Crystal & Symmetry & Case & experiment & Method & Remark & Result \\
\hline
In5GaAl4As2Sb8 & C2, No. 5 & - & - & DFT-r2SCAN & - & mean electron effective mass 0.05 m_e \\
TiC2O6 & C222 & - & - & DFT-PBEsol & - & volume 11.4 Å³/atom \\
Sc2AlN3 & P-3m1, No. 164 & (10-10) face, 13.4 Å film & - & DFT-PBEsol & - & ionization energy 3.97 eV \\
Al2PAs & Pmn21 & - & - & DFT-PBEsol & doubtful & mean electron effective mass 0.31 m_e \\
LiH & Fm-3m, No. 225 & Pd incorporated on the Li sublattice, 1 in 27 & - & DFT-PBEsol & - & lattice constant a 3.993 Å; change in volume per atom 0.877 % \\
BAlAs2 & P-4m2, No. 115 & neutral antisite Al on the B sublattice, 32-atom cell & - & DFT-PBE & - & mean outward shift of the defect site's first shell of neighbours 0.284 Å; largest shift of a host atom 0.287 Å \\
ZnSiN2 & R3m, No. 160 & (11-20) face, 9.2 Å film & - & optB88-vdW & - & electron affinity 4.37 eV \\
CaLa3Sn2 & P-3m1, No. 164 & - & - & PET-MAD-S 1.6 (machine-learned potential) & doubtful: the cell and its end members may not have kept one structure & energy of mixing from La2Sn and Ca2Sn in the P63/mmc structure 24.75 meV/atom \\
TaNbN2 & Imm2, No. 44 & - & - & DFT-PBEsol & - & density of states within about 0.2 eV of the Fermi level 0.072 states/eV per atom; shear modulus (Hill average) 244.2 GPa; Young's modulus (Hill average) 594.9 GPa \\
Se2S7 & P1, No. 1 & - & - & PBEsol+D3 & doubtful & mean electron effective mass 1.31 m_e \\
LiNiZn2 & Fm-3m & W substituting for Li, 25% W & - & DFT-PBEsol & - & lattice constant a 5.812 Å; mean distance from the doped site to its 8 nearest neighbours 2.592 Å; change in volume per atom 1.642 % \\
MoReS2Te2 & Imm2, No. 44 & neutral Re self-interstitial, 24-atom cell, from the pure elements & - & DFT-PBE & doubtful: it includes the strain energy of another functional's geometry & formation energy 3.46 eV \\
Sb2SSeTe & R3m, No. 160 & sheet, 2 layers & - & HSE06@PBE & - & calculated smallest direct gap 0.897 eV \\
ilmenite-type ZnGeO3 & R-3 & Al substituting for Ge, 1 in 8 & - & DFT-PBE & - & net spin moment of the cell 1 μB; largest spin moment on one atom 0.051 μB \\
CsKSnCl6 & F-43m & - & - & PBE+D3(BJ) & doubtful: it includes the strain energy of another functional's geometry & formation energy -1.64 eV/atom \\
Cu2ZnGeTe4 & I-4 & Au substituting for Zn, 1 in 5 & - & rev-vdW-DF2 & doubtful & substitution energy 1.04 eV \\
Sr4ZrTi3O12 & Im-3m, No. 229 & - & - & DFT (LDA) & - & mean electron effective mass 0.57 m_e \\
TaWSe4 & P-6m2, No. 187 & neutral missing Ta atom, 24-atom cell & - & PBE+D3(BJ) & - & mean outward shift of the defect site's first shell of neighbours 0.006 Å; largest shift of a host atom 0.086 Å \\
Ir & - & (001) face, 9.6 Å film & - & WC & doubtful: it includes the strain energy of another functional's geometry & surface energy 3.25 J/m2 \\
hcp Co & - & (0001) face, 15.8 Å film & Co (β (HCP), P63/mmc): mean surface energy 2.1 J/m² & DFT-PBE & doubtful: it includes the strain energy of another functional's geometry & surface energy 2.11 J/m2 \\
TiNbW2S4Se4 & P-6m2, No. 187 & Sb incorporated on the Se sublattice (site 1 of 2), 6.25% Sb & - & DFT-PBEsol & - & density of states within about 0.4 eV of the Fermi level 0.464 states/eV per atom \\
TiO2 & P6222, No. 180 & (10-11) face, 3.9 Å film & TiO2 (anatase, I41/amd): ionisation energy 7.3 eV (valence band maximum relative to vacuum) & DFT-PBE & - & ionization energy 7.43 eV \\
rock-salt SnSe & - & (001) face, 17.8 Å film & - & DFT-PBE & doubtful: it includes the strain energy of another functional's geometry & surface energy 0.10 J/m2 \\
Hf3ZrN4 & Pm-3m, No. 221 & - & - & PET-OMat-S (machine-learned potential) & - & bulk modulus 252 GPa \\